PBEsol gives the (001) surface of VAlF5 in Immm (7.6 Å film) a calculated VBM–CBM gap of 1.0 eV.